FrAg<sub>3</sub>F<sub>6</sub> (#1) by r²SCAN → splitting between the top valence band and the next same-spin band 0.15 eV
Sc<sub>4</sub>CoIr (#15) by r²SCAN → heat of formation -0.49 eV/atom
SrPt4B4 (I4/m) by r²SCAN → density of states at the Fermi level with spin-orbit coupling 0.22 per eV per atom
shandite-type Rh<sub>3</sub>Tl<sub>2</sub>S<sub>2</sub> by r²SCAN → average QTAIM atomic volume of Rh 16.3 Å³, average QTAIM atomic volume of Tl 21.2 Å³, average QTAIM atomic volume of S 20.1 Å³
Li<sub>3</sub>AmSb<sub>2</sub> (#164) by r²SCAN → heat of formation -0.86 eV/atom
C12H18Br2 (P21/c) by HSE06 → calculated minimum direct energy gap 5.67 eV, calculated electronic band gap E<sub>g</sub> with SOC included 5.66 eV
Ho(C<sub>2</sub>O<sub>4</sub>)F·4H<sub>2</sub>O (#15) by r²SCAN+rVV10 (remark: 4f levels left out) → hydrostatic pressure coefficient of the energy gap -16.9 meV/GPa, calculated band gap volume deformation potential 0.59 eV, calculated dE_g^dir/d ln V 0.64 eV, bulk modulus −V(∂P/∂V) 34.8 GPa
Zr<sub>6</sub>RhAl<sub>2</sub> (#189) by r²SCAN → reflectance dip wavelength 520 nm, reflectance at the dip 52 %
Sc<sub>3</sub>Ru<sub>3</sub>SiAs<sub>2</sub> (#189) by r²SCAN → ρλ product along the least favorable axis 174 ×10⁻¹⁶ Ω m²
BaSnAs (#129) by r²SCAN+rVV10 → number of electrons in occupied 5p states per Ba atom 6.0, band center ε_5p − E<sub>F</sub> of occupied Ba states -13.24 eV, number of electrons in occupied 5s states per Sn atom 1.6, band center ε_5s − E<sub>F</sub> of occupied Sn states -6.95 eV, number of electrons in occupied 5p states per Sn atom 2.5, number of electrons in occupied 4s states per As atom 1.7
SrLaPtAu (#38) by r²SCAN → ρλ product along the least favorable axis 20.2 ×10⁻¹⁶ Ω m²
CaCdUF8 (I-4m2) by r²SCAN+U → convex hull distance ΔE<sub>hull</sub> 79 meV atom⁻¹, D<sub>calc</sub> 5.49 g cm⁻³
NiIr<sub>5</sub> (#8) by r²SCAN → V<sub>zz</sub>(Ni) -1.89 ×10²¹ V/m², EFG asymmetry (Ni) 0.68, size of the Ni NMR quadrupolar coupling C<sub>Q</sub> 7.41 MHz, position of the highest-frequency peak in the nickel NQR spectrum 3.98 MHz
Sc<sub>4</sub>ZnGa<sub>3</sub> (#166) by r²SCAN → Sc-3d N(E<sub>F</sub>) per eV per Sc atom 0.72, Zn-3d N(E<sub>F</sub>) per eV per Zn atom 0.010, Ga-4s N(E<sub>F</sub>) per eV per Ga atom 0.022, Ga-4p N(E<sub>F</sub>) per eV per Ga atom 0.13
NaMoF4 (P21/c) by r²SCAN+U → average partial charge on sodium by Bader partitioning 0.91 e, average partial charge on molybdenum by Bader partitioning 2.18 e, average partial charge on fluorine by Bader partitioning -0.77 e
C<sub>20</sub>H<sub>18</sub>O<sub>2</sub> (#2) by r²SCAN+rVV10 → electron effective mass m<sub>e</sub>* along the b direction 19 m₀